{"formula": "hydroxylated monoclinic HfO2(-111), with 2.3 terminal OH and 2.3 bridging OH per nm²", "case": "band of the bend of OH bonded to two Hf (the 3rd highest in wavenumber of 4 such; one mode per cell) at the reacting site after the step (O)2HfCl2* + H2O → (O)2HfCl(OH)* + HCl (earlier: HfCl4 binds at O-H and loses Cl as HCl, then the grafted group loses Cl as HCl to another O-H), 1.3 nm² cell", "xc": "r²SCAN+rVV10", "remark": "not checked against measurements; the product may have lower forms", "IR band intensity per simulation cell (electric field along the surface normal) [km/mol]": 0.3}
{"formula": "monoclinic ZrO₂", "sg": "P2₁/c, no. 14", "case": "nitrogen at the oxygen position neighboring aluminum at the zirconium position, charge +1, spin 1/2, on the O site with 3 Zr at a mean 2.09 Å, about C1 symmetry, nucleus: O with 1 N at 1.39 Å and 3 Zr at 2.16 to 2.37 Å, 1.39 Å from the atom with the most spin", "xc": "PBEsol on HSE06 geometries", "remark": "this charge is never the stable one", "isotropic ¹⁷O HFCC [MHz]": -5.07, "anisotropic part b of the ¹⁷O hyperfine interaction (A∥ = a_iso + 2b) [MHz]": -25.6, "¹⁷O quadrupole coupling constant [MHz]": -9.90, "Voronoi spin population of the atom [electrons]": 0.147}